First-principles data

r2SCAN gives O interstitial in amorphous In-Zn-O (In:Zn = 1:1) (at a site where it rests at charge 0 as a peroxide ion, with O bonded to Zn at 1.99 Å, Zn at 2.16 Å, In at 2.21 Å, and O bonded to Zn at 2.12 Å, Zn at 2.19 Å, In at 2.30 Å) (remark: a learned potential made the glass; not checked against measurements, and a related check on crystals missed; one site in one model) a transition level above valence band (0/-2) of 0.62 eV. DD-RSH-CAM gives a P_{B} center in c-BN (remark: a charge may not be stable) a transition level above valence band (+2/+1) of 4.82 eV, a transition level below conduction band (+2/+1) of 1.72 eV, a transition level above valence band (+1/0) of 4.89 eV and a transition level below conduction band (+1/0) of 1.65 eV. r2SCAN with HSE06 band edges predicts that Ca on C's site in 3C-SiC (space group F-43m) (remark: may be too deep; only probably shallow) has a transition level above valence band (+1/0) of 2.18 eV and a transition level below conduction band (+1/0) of 0.05 eV. r2SCAN+rVV10 on r2SCAN geometries gives an extra Y atom in hydrogenated amorphous silicon carbonitride (SiCN:H) with 39% H (mean over cells' lowest sites) (remark: not checked against measurements; the glass is a bond-switching model) a transition level above valence band (+3/+1) of 0.19 eV and a transition level above valence band (+1/0) of 2.83 eV. r2SCAN with HSE06 band edges gives a C_{O} center in cuprite Cu2O (remark: spin-orbit coupling matters here, and is left out; a charge may not be stable; the carriers probably lie mostly on the host's atoms) a transition level above valence band (+2/+1) of 0.38 eV, a transition level below conduction band (+2/+1) of 1.66 eV, a transition level above valence band (+1/0) of 0.53 eV, a transition level below conduction band (+1/0) of 1.51 eV, a transition level above valence band (-1/-2) of 1.94 eV and a transition level below conduction band (-1/-2) of 0.09 eV. dielectric-dependent range-separated hybrid r2SCAN predicts that antimony ad-atom on a single freestanding sheet of 2H-phase MoSe2 (remark: such values missed their lab check) has a transition level above valence band (+1/0) of 0.72 eV, a transition level below conduction band (+1/0) of 1.72 eV, a transition level relative to the vacuum level (+1/0) of -5.27 eV, a transition level above valence band (0/-1) of 2.28 eV, a transition level below conduction band (0/-1) of 0.16 eV and a transition level relative to the vacuum level (0/-1) of -3.71 eV. HSE06 predicts that Pt on Ti's site in rutile TiO2 (space group P42/mnm) (remark: spin-orbit coupling matters here, and is left out; less sure for a partly filled d or f shell; a charge may not be stable; the host's gap is unsure) has a transition level above valence band (0/-1) of 2.93 eV, a transition level below conduction band (0/-1) of 0.48 eV, a transition level above valence band (-1/-2) of 3.15 eV and a transition level below conduction band (-1/-2) of 0.26 eV. r2SCAN gives a S_{O} center in α-Al2O3 (space group R-3c) (M_tot = 1 μ_B at q = +5, M_tot = 0 μ_B at q = +4) (remark: it has rearranged away from the named sites; an unsure charge correction; this method missed its lab check) a transition level above valence band (+5/+4) of 0.35 eV and a transition level below conduction band (+5/+4) of 6.80 eV. HSE06 gives an Al_{i} center in wurtzite AlN (space group P6_3mc) (lowest-energy configuration for each charge state) (remark: not checked against measurements) a transition level above valence band (+1/0) of 5.03 eV, a pressure coefficient of the transition level's height above the valence band (+1/0) of 11 meV/GPa and a pressure coefficient of the transition level's depth below the conduction band (+1/0) of 33 meV/GPa. rev-vdW-DF2 predicts that an adatom of Bi on free-standing monolayer 1T-PtS2 (remark: such values missed their lab check) has a transition level above valence band (+2/+1) of -0.47 eV, a transition level below conduction band (+2/+1) of 2.23 eV, a transition level relative to the vacuum level (+2/+1) of -7.03 eV, a transition level above valence band (0/-1) of 1.33 eV, a transition level below conduction band (0/-1) of 0.43 eV and a transition level relative to the vacuum level (0/-1) of -5.24 eV. DD-r2SCAN gives a N_{i} center in monoclinic HfO2 (lowest-energy configuration for each charge state) (remark: not checked against measurements) a transition level above valence band (+3/+2) of 1.16 eV, a pressure coefficient of the transition level's height above the valence band (+3/+2) of -15 meV/GPa and a pressure coefficient of the transition level's depth below the conduction band (+3/+2) of 23 meV/GPa. G0W0 from r2SCAN + r2SCAN relaxation energies predicts that Pt on Ga's site in α-Ga2O3 (space group R-3c) (remark: spin-orbit coupling matters here, and is left out; less sure for a partly filled d or f shell; the host's gap may be too narrow; not converged with the cell's size; not checked against measurements) has a transition level above valence band (+2/+1) of 0.56 eV.